{"compound": "gaseous InH2(NHMe)", "system": "name: dihydrido(methylamido)indium", "method": "binary-encounter-Bethe (BEB) theory on G0W0 levels//ωB97X-D3(BJ)", "remark": "not checked against measurements", "total EI cross section (10 eV) [Å²]": 0.229, "total EI cross section (12 eV) [Å²]": 0.817, "total EI cross section (15 eV) [Å²]": 2.08, "total EI cross section (20 eV) [Å²]": 4.50, "total EI cross section (30 eV) [Å²]": 7.81, "total EI cross section (50 eV) [Å²]": 10.6}
{"compound": "gaseous AlCl2(iPr-amd)", "system": "name: dichloro(N,N'-diisopropylacetamidinato)aluminium", "method": "binary-encounter-Bethe (BEB) theory on Hartree-Fock orbitals with an ωB97M-V threshold", "remark": "not checked against measurements", "total EI cross section (10 eV) [Å²]": 0.256, "total EI cross section (12 eV) [Å²]": 0.679, "total EI cross section (15 eV) [Å²]": 3.20, "total EI cross section (20 eV) [Å²]": 10.1, "total EI cross section (30 eV) [Å²]": 20.5, "total EI cross section (50 eV) [Å²]": 29.5}
{"compound": "gaseous MoOClI", "system": "name: chloroiodooxomolybdenum", "method": "binary-encounter-Bethe (BEB) theory on G0W0 levels//ωB97X-D3(BJ)", "remark": "not checked against measurements", "total EI cross section (10 eV) [Å²]": 0.0724, "total EI cross section (12 eV) [Å²]": 0.884, "total EI cross section (15 eV) [Å²]": 3.11, "total EI cross section (20 eV) [Å²]": 6.74, "total EI cross section (30 eV) [Å²]": 11.2, "total EI cross section (50 eV) [Å²]": 14.3}
{"compound": "gaseous ZnMePh", "system": "name: methyl(phenyl)zinc", "method": "binary-encounter-Bethe (BEB) theory on G0W0 levels//ωB97X-D3(BJ)", "remark": "not checked against measurements", "total EI cross section (10 eV) [Å²]": 0.421, "total EI cross section (12 eV) [Å²]": 1.49, "total EI cross section (15 eV) [Å²]": 3.81, "total EI cross section (20 eV) [Å²]": 8.11, "total EI cross section (30 eV) [Å²]": 14.3, "total EI cross section (50 eV) [Å²]": 19.3}
{"compound": "gaseous CoMe(CO)2", "system": "name: dicarbonyl(methyl)cobalt", "method": "binary-encounter-Bethe (BEB) theory on G0W0 levels//ωB97X-D3(BJ)", "remark": "not checked against measurements", "total EI cross section (10 eV) [Å²]": 0.328, "total EI cross section (12 eV) [Å²]": 0.894, "total EI cross section (15 eV) [Å²]": 2.00, "total EI cross section (20 eV) [Å²]": 4.28, "total EI cross section (30 eV) [Å²]": 8.24, "total EI cross section (50 eV) [Å²]": 11.9}
{"compound": "gaseous ZnHPh", "system": "name: hydrido(phenyl)zinc", "method": "binary-encounter-Bethe (BEB) theory on G0W0 levels//ωB97X-D3(BJ)", "remark": "not checked against measurements", "total EI cross section (10 eV) [Å²]": 0.322, "total EI cross section (12 eV) [Å²]": 1.30, "total EI cross section (15 eV) [Å²]": 3.38, "total EI cross section (20 eV) [Å²]": 7.04, "total EI cross section (30 eV) [Å²]": 12.3, "total EI cross section (50 eV) [Å²]": 16.5}
{"compound": "gaseous SbCl3(py)", "system": "name: trichloro(pyridine)antimony", "method": "binary-encounter-Bethe (BEB) theory on G0W0 levels//ωB97X-D3(BJ)", "remark": "not checked against measurements", "total EI cross section (10 eV) [Å²]": 0.0679, "total EI cross section (12 eV) [Å²]": 1.26, "total EI cross section (15 eV) [Å²]": 5.02, "total EI cross section (20 eV) [Å²]": 11.5, "total EI cross section (30 eV) [Å²]": 20.5, "total EI cross section (50 eV) [Å²]": 27.3}
{"compound": "gaseous GeMe3(NHMe)", "system": "name: trimethyl(methylamino)germane", "method": "binary-encounter-Bethe (BEB) theory on G0W0 levels//ωB97X-D3(BJ)", "remark": "not checked against measurements", "total EI cross section (10 eV) [Å²]": 0.214, "total EI cross section (12 eV) [Å²]": 0.888, "total EI cross section (15 eV) [Å²]": 2.74, "total EI cross section (20 eV) [Å²]": 7.28, "total EI cross section (30 eV) [Å²]": 13.6, "total EI cross section (50 eV) [Å²]": 18.4}
{"compound": "gaseous AlH2(tBu)", "system": "name: (tert-butyl)dihydridoaluminium", "method": "binary-encounter-Bethe (BEB) theory on G0W0 levels//ωB97X-D3(BJ)", "remark": "not checked against measurements", "total EI cross section (10 eV) [Å²]": 0.116, "total EI cross section (12 eV) [Å²]": 0.617, "total EI cross section (15 eV) [Å²]": 2.44, "total EI cross section (20 eV) [Å²]": 6.42, "total EI cross section (30 eV) [Å²]": 11.7, "total EI cross section (50 eV) [Å²]": 15.6}
{"compound": "gaseous GaCl(NMe3)", "system": "name: chloro(trimethylamine)gallium", "method": "binary-encounter-Bethe (BEB) theory on G0W0 levels//ωB97X-D3(BJ)", "remark": "not checked against measurements", "total EI cross section (10 eV) [Å²]": 0.363, "total EI cross section (12 eV) [Å²]": 1.41, "total EI cross section (15 eV) [Å²]": 3.47, "total EI cross section (20 eV) [Å²]": 7.60, "total EI cross section (30 eV) [Å²]": 13.3, "total EI cross section (50 eV) [Å²]": 17.9}
{"compound": "gaseous InMeI2", "system": "name: diiodo(methyl)indium", "method": "binary-encounter-Bethe (BEB) theory on G0W0 levels//ωB97X-D3(BJ)", "remark": "not checked against measurements", "total EI cross section (10 eV) [Å²]": 0.225, "total EI cross section (12 eV) [Å²]": 2.22, "total EI cross section (15 eV) [Å²]": 5.40, "total EI cross section (20 eV) [Å²]": 9.86, "total EI cross section (30 eV) [Å²]": 15.1, "total EI cross section (50 eV) [Å²]": 18.3}
{"compound": "gaseous LaCp2Br", "system": "name: bromobis(cyclopentadienyl)lanthanum", "method": "binary-encounter-Bethe (BEB) theory on G0W0 levels//ωB97X-D3(BJ)", "remark": "not checked against measurements", "total EI cross section (10 eV) [Å²]": 1.00, "total EI cross section (12 eV) [Å²]": 3.63, "total EI cross section (15 eV) [Å²]": 8.10, "total EI cross section (20 eV) [Å²]": 15.4, "total EI cross section (30 eV) [Å²]": 25.5, "total EI cross section (50 eV) [Å²]": 33.2}
{"compound": "gaseous WF5", "system": "name: tungsten pentafluoride", "method": "binary-encounter-Bethe (BEB) theory on G0W0 levels//ωB97X-D3(BJ)", "remark": "not checked against measurements", "total EI cross section (10 eV) [Å²]": 0.0256, "total EI cross section (12 eV) [Å²]": 0.114, "total EI cross section (15 eV) [Å²]": 0.237, "total EI cross section (20 eV) [Å²]": 1.49, "total EI cross section (30 eV) [Å²]": 4.52, "total EI cross section (50 eV) [Å²]": 7.76}
{"compound": "gaseous Be(OH)", "system": "name: hydroxoberyllium", "method": "binary-encounter-Bethe (BEB) theory on G0W0 levels//ωB97X-D3(BJ)", "remark": "not checked against measurements", "total EI cross section (10 eV) [Å²]": 0.246, "total EI cross section (12 eV) [Å²]": 0.534, "total EI cross section (15 eV) [Å²]": 1.10, "total EI cross section (20 eV) [Å²]": 1.98, "total EI cross section (30 eV) [Å²]": 3.11, "total EI cross section (50 eV) [Å²]": 3.97}
{"compound": "gaseous Ti(O)H", "system": "name: hydridooxotitanium", "method": "binary-encounter-Bethe (BEB) theory on Hartree-Fock orbitals with an ωB97M-V threshold", "remark": "not checked against measurements; its ionization threshold is unsure", "total EI cross section (10 eV) [Å²]": 0.0877, "total EI cross section (12 eV) [Å²]": 0.459, "total EI cross section (15 eV) [Å²]": 1.50, "total EI cross section (20 eV) [Å²]": 2.94, "total EI cross section (30 eV) [Å²]": 4.61, "total EI cross section (50 eV) [Å²]": 5.83}
{"compound": "gaseous AsMe2(OiPr)", "system": "name: isopropoxydimethylarsine", "method": "binary-encounter-Bethe (BEB) theory on Hartree-Fock orbitals with an ωB97M-V threshold", "remark": "not checked against measurements", "total EI cross section (10 eV) [Å²]": 0.285, "total EI cross section (12 eV) [Å²]": 0.803, "total EI cross section (15 eV) [Å²]": 2.22, "total EI cross section (20 eV) [Å²]": 6.29, "total EI cross section (30 eV) [Å²]": 12.5, "total EI cross section (50 eV) [Å²]": 17.7}
{"compound": "gaseous nHexNH2", "system": "name: hexylamine", "method": "binary-encounter-Bethe (BEB) theory on G0W0 levels//ωB97X-D3(BJ)", "remark": "not checked against measurements", "total EI cross section (10 eV) [Å²]": 0.0491, "total EI cross section (12 eV) [Å²]": 0.387, "total EI cross section (15 eV) [Å²]": 2.41, "total EI cross section (20 eV) [Å²]": 6.92, "total EI cross section (30 eV) [Å²]": 13.7, "total EI cross section (50 eV) [Å²]": 19.2}